First-principles data

Task: estimate the ωB97M-V/SMD//B3LYP-D4 result for the aqueous cleavage of the Si-O bond of SiF3-OSiH3 (a cluster model of SiO2) by H2O2 (keeping its O-O bond) (3 further explicit waters, etchant at 1 mol/L, associative path) (remark: this method missed its lab check).
Answer: gas-phase electronic part of the Gibbs energy barrier at 25 °C 5.4 kJ/mol, continuum solvation part of the Gibbs energy barrier at 25 °C -8.2 kJ/mol, zero-point part of the Gibbs energy barrier at 25 °C 2.6 kJ/mol, thermal enthalpy part of the Gibbs energy barrier at 25 °C -3.9 kJ/mol and entropic (-TΔS) part of the Gibbs energy barrier at 25 °C 62.2 kJ/mol

Task: estimate the ωB97M-V/SMD//B3LYP-D4 result for the NH3-assisted hydrolysis of the Si–Si bond in the silicon cluster model SiF3-SiH3 in aqueous solution (1 M etchant, 3 more waters treated explicitly, associative channel) (remark: this method missed its lab check).
Answer: gas-phase electronic part of the Gibbs energy barrier at 25 °C 69.1 kJ/mol, continuum solvation part of the Gibbs energy barrier at 25 °C 17.6 kJ/mol, zero-point part of the Gibbs energy barrier at 25 °C -9.6 kJ/mol, thermal enthalpy part of the Gibbs energy barrier at 25 °C 0.3 kJ/mol and entropic (-TΔS) part of the Gibbs energy barrier at 25 °C -2.9 kJ/mol